Computed values

| compound | system | theory | remark | q(EF = E_VBM), a-In2O3 [e] | thermodynamically stable charge state for EF at the a-In2O3 CBM [e] |
|---|---|---|---|---|---|
| an O vacancy with added S near the interface of amorphous HfO2 on amorphous In2O3 | 2.0 Å into the amorphous HfO2 from interface 1 | DFT-r2SCAN | one site in one model; shallow levels aren't counted; includes a wider rearrangement of the stack | 4 | 2 |